r2SCAN on HSE06 geometries gives the hafnium–silicon complex (Hf(Si)–Si(N)) in β-silicon nitride (charge 0, spin 1/2, on the N site with 3 Si at a mean 1.74 Å, about C1 symmetry, nucleus: N with 3 Si at 1.71 to 1.72 Å, 3.87 Å from the atom with the most spin) (remark: in a test radical the isotropic part was over 25% off the all-electron value) an isotropic ¹⁴N hyperfine coupling a of 13.9 MHz and an axial ¹⁴N hyperfine coupling b (A∥ = a + 2b) of 1.28 MHz. DD-PBE0 on HSE06 geometries gives the iron–nitrogen complex (Fe(Ga)–N(i)) in gallium nitride (charge +2, spin 2, about C1 symmetry, nucleus: N with 1 Fe at 1.93 Å and 3 Ga at 1.96 Å, 1.93 Å from the atom with the most spin) (remark: may be spin-contaminated) an isotropic ¹⁴N hyperfine coupling a of 4.90 MHz, an axial ¹⁴N hyperfine coupling b (A∥ = a + 2b) of 1.15 MHz, a quadrupole coupling eQVzz/h of ¹⁴N of -0.69 MHz and a net spin on the atom (in its Voronoi cell) of 0.194 electrons. r2SCAN on HSE06 geometries gives the magnesium–vacancy complex (Mg(B)–V(N)) in h-boron nitride (space group P6_3/mmc) (at the measured lattice, charge -1, spin 1/2, about Cs symmetry, nucleus: N with 3 B at 1.44 to 1.45 Å, 3.48 Å from the atom with the most spin, mean of 2 alike) (remark: in a test radical the isotropic part was over 25% off the all-electron value) an isotropic ¹⁴N hyperfine coupling a of 3.15 MHz and an axial ¹⁴N hyperfine coupling b (A∥ = a + 2b) of 0.68 MHz. DD-PBE0 on HSE06 geometries gives Li on Al's site next to Sc on Al's site in wurtzite AlN (space group P63mc) (charge -1, spin 1/2, about Cs symmetry, nucleus: N with 2 Al at 1.85 Å, 1 Sc at 2.05 Å and 1 Li at 2.29 Å, with the most spin) an isotropic ¹⁴N hyperfine coupling a of 20.1 MHz, an axial ¹⁴N hyperfine coupling b (A∥ = a + 2b) of 33.0 MHz, a quadrupole coupling eQVzz/h of ¹⁴N of 5.75 MHz and a net spin on the atom (in its Voronoi cell) of 0.715 electrons. DD-PBE0 on HSE06 geometries predicts that scandium substituting for silicon (Sc(Si)) in sinoite (disilicon dinitride oxide) (charge 0, spin 1/2, about C1 symmetry, nucleus: N with 2 Si at 1.75 Å and 1 Sc at 2.19 Å, with the most spin) has an isotropic ¹⁴N hyperfine coupling a of 25.9 MHz, an axial ¹⁴N hyperfine coupling b (A∥ = a + 2b) of 38.7 MHz, a quadrupole coupling eQVzz/h of ¹⁴N of 5.29 MHz and a net spin on the atom (in its Voronoi cell) of 0.842 electrons. PBEsol on HSE06 geometries predicts that the nitrogen–zinc complex (N(O)–Zn(In)) in bixbyite indium oxide (space group Ia-3) (charge +2, spin 1, on the In site with 6 O at a mean 2.19 Å, about C1 symmetry, nucleus: N with 1 O at 1.26 Å and 1 Zn at 2.21 Å, part of the defect and with the most spin) has an isotropic ¹⁴N hyperfine coupling a of 12.4 MHz, an axial ¹⁴N hyperfine coupling b (A∥ = a + 2b) of -15.1 MHz, a quadrupole coupling eQVzz/h of ¹⁴N of 1.95 MHz and a net spin on the atom (in its Voronoi cell) of 1.115 electrons. PBEsol on HSE06 geometries gives Al on Mg's site next to N on O's site in MgO (space group Fm-3m) (charge +1, spin 1/2, about C2v symmetry, nucleus: N with 1 Al at 1.98 Å and 5 Mg at 2.15 to 2.24 Å, part of the defect and with the most spin) an isotropic ¹⁴N hyperfine coupling a of 12.7 MHz, an axial ¹⁴N hyperfine coupling b (A∥ = a + 2b) of 30.9 MHz, a quadrupole coupling eQVzz/h of ¹⁴N of 5.59 MHz and a net spin on the atom (in its Voronoi cell) of 0.675 electrons. r2SCAN on HSE06 geometries predicts that the nitrogen–vacancy complex (N(O)–V(Y)) in cubic yttrium oxide (space group Ia-3) (charge -1, spin 1/2, on the Y site with 6 O at a mean 2.28 Å, about C1 symmetry, nucleus: N with 1 O at 1.38 Å and 2 Y at 2.41 to 2.55 Å, part of the defect and with the most spin) (remark: this charge is never the stable one; in a test radical the isotropic part was over 25% off the all-electron value) has an isotropic ¹⁴N hyperfine coupling a of 51.7 MHz and an axial ¹⁴N hyperfine coupling b (A∥ = a + 2b) of 35.8 MHz. r2SCAN on HSE06 geometries gives Al on Ge's site next to N on O's site in rutile GeO2 (space group P42/mnm) (charge +1, spin 1/2, about C1 symmetry, nucleus: N with 1 O at 1.42 Å, 1 Al at 1.89 Å and 1 Ge at 1.94 Å, part of the defect and with the most spin) (remark: this charge is never the stable one; in a test radical the isotropic part was over 25% off the all-electron value) an isotropic ¹⁴N hyperfine coupling a of 63.7 MHz and an axial ¹⁴N hyperfine coupling b (A∥ = a + 2b) of 42.3 MHz.